DFT results

- TiSc$_2$N (space group Immm, no. 71), same cell size and shape as Sc$_2$ZrN: PBEsol electronic DOS in a window of about ±0.2 eV centered on the Fermi energy 0.938 states/eV per atom, average band velocity magnitude at E$_F$ 2.183 10⁵ m/s
- Ba$_4$GeP (space group P4/mmm, no. 123), strained +5.4% in shear between [110] and [001]: r²SCAN electronic DOS in a window of about ±0.2 eV centered on the Fermi energy 0.629 states/eV per atom, strain energy 2.653 meV atom⁻¹, shear stress component 0.401 GPa
- ordered TiGa$_{0.5}$Al$_{0.5}$ (space group Fm$\bar{3}$m, no. 225): AM05+SOC electronic DOS in a window of about ±0.2 eV centered on the Fermi energy 1.298 states/eV per atom
- Mo$_3$Nb$_5$ (space group P4/mmm, no. 123): optB86b-vdW electronic DOS in a window of about ±0.2 eV centered on the Fermi energy 0.811 states/eV per atom
- CoIrV (space group P6$_3$/mmc, no. 194), (0001) in-plane biaxial strain of +1.5%, no out-of-plane cell relaxation: MS2 electronic DOS in a window of about ±0.2 eV centered on the Fermi energy 0.675 states/eV per atom
- Ni$_2$CoFe (space group P4/mmm, no. 123), -2% equibiaxial strain in (001): OFR2 electronic DOS in a window of about ±0.2 eV centered on the Fermi energy 0.515 states/eV per atom, average band velocity magnitude at E$_F$ 4.208 10⁵ m/s, spin polarisation of the electronic states near the Fermi level -37.32 %, largest single-site spin moment (m$_{max}$) 2.750 Bohr magnetons, strain energy 10.88 meV atom⁻¹, average in-plane normal stress (+ tensile, − compressive) -7.977 GPa
- PtSi (space group Pm$\bar{3}$m, no. 221): HSE06 electronic DOS in a window of about ±0.2 eV centered on the Fermi energy 0.258 states/eV per atom, average band velocity magnitude at E$_F$ 11.76 10⁵ m/s
- VO$_2$(R): PBEsol electronic DOS in a window of about ±0.2 eV centered on the Fermi energy 0.502 states/eV per atom, spin polarisation of the electronic states near the Fermi level 82.04 %, largest single-site spin moment (m$_{max}$) 0.860 Bohr magnetons
- CrP (space group I4$_1$md, no. 109), same cell size and shape as VP: r²SCAN electronic DOS in a window of about ±0.2 eV centered on the Fermi energy 0.681 states/eV per atom, average band velocity magnitude at E$_F$ 1.678 10⁵ m/s, spin polarisation of the electronic states near the Fermi level 44.72 %, largest single-site spin moment (m$_{max}$) 1.230 Bohr magnetons
- CoRu$_2$Ta (space group P4/mmm, no. 123): MS2 electronic DOS in a window of about ±0.2 eV centered on the Fermi energy 0.989 states/eV per atom, average band velocity magnitude at E$_F$ 4.150 10⁵ m/s
- PdSn2 (space group Pnnm): HISS+SOC electronic DOS in a window of about ±0.2 eV centered on the Fermi energy 0.310 states/eV per atom
- AgCuPtSb (space group F$\bar{4}$3m, no. 216): LDA electronic DOS in a window of about ±0.2 eV centered on the Fermi energy 0.292 states/eV per atom, average band velocity magnitude at E$_F$ 7.184 10⁵ m/s
- Ga$_5$N$_2$PAs$_2$ (space group R3m, no. 160): HSE06 electronic DOS in a window of about ±0.2 eV centered on the Fermi energy 0.050 states/eV per atom
- SnRu$_2$MnSc$_2$ (space group P$\bar{3}$m1, no. 164): r²SCAN electronic DOS in a window of about ±0.2 eV centered on the Fermi energy 0.256 states/eV per atom, spin polarisation of the electronic states near the Fermi level -23.65 %, largest single-site spin moment (m$_{max}$) 3.755 Bohr magnetons
- AlCo$_4$Nb (space group F$\bar{4}$3m, no. 216), ε_[001] = -0.75%, uniaxial: LDA electronic DOS in a window of about ±0.2 eV centered on the Fermi energy 1.166 states/eV per atom, strain energy 0.495 meV atom⁻¹, uniaxial tensile stress (negative in compression) -1.725 GPa
- Al$_2$ZnCu$_4$Zr (space group P4/mmm, no. 123): r2SCAN+SOC electronic DOS in a window of about ±0.2 eV centered on the Fermi energy 0.313 states/eV per atom
- ordered Si$_{2.5}$Ge$_{1.5}$C (space group R3m, no. 160), under 6 GPa: GFN1-xTB (tight binding) electronic DOS in a window of about ±0.2 eV centered on the Fermi energy 0.132 states/eV per atom
- Al$_3$InN$_2$As$_2$ (space group P3m1, no. 156), +0.5% equibiaxial strain in (11$\bar{2}$0): vdW-DF2 electronic DOS in a window of about ±0.2 eV centered on the Fermi energy 0.089 states/eV per atom, strain energy 0.333 meV atom⁻¹, average in-plane normal stress (+ tensile, − compressive) 0.626 GPa
- ordered In$_{0.5}$Ga$_{0.5}$Se (space group R$\bar{3}$m, no. 166): vdW-DF-C09 electronic DOS in a window of about ±0.2 eV centered on the Fermi energy 0.279 states/eV per atom, average band velocity magnitude at E$_F$ 5.717 10⁵ m/s
- Mo$_4$NbSi (space group Amm2, no. 38), +2% uniaxial deformation along [001], cell otherwise fixed: BEEF-vdW electronic DOS in a window of about ±0.2 eV centered on the Fermi energy 0.867 states/eV per atom, strain energy 5.781 meV atom⁻¹, uniaxial tensile stress (negative in compression) 6.284 GPa
- V$_2$Ti$_2$CN (space group Imm2, no. 44): r2SCAN+SOC electronic DOS in a window of about ±0.2 eV centered on the Fermi energy 0.462 states/eV per atom
- InAuCu$_2$ (space group P4/mmm, no. 123): AM05 electronic DOS in a window of about ±0.2 eV centered on the Fermi energy 0.263 states/eV per atom, average band velocity magnitude at E$_F$ 11.59 10⁵ m/s
- InTi$_3$N (space group Cmmm, no. 65): AM05 electronic DOS in a window of about ±0.2 eV centered on the Fermi energy 0.720 states/eV per atom
- PdSrSb (space group P$\bar{6}$m2, no. 187), ε_[1$\bar{1}$00] = +2%, uniaxial: r2SCAN-L electronic DOS in a window of about ±0.2 eV centered on the Fermi energy 0.540 states/eV per atom, average band velocity magnitude at E$_F$ 5.644 10⁵ m/s, strain energy 3.043 meV atom⁻¹, uniaxial tensile stress (negative in compression) 1.651 GPa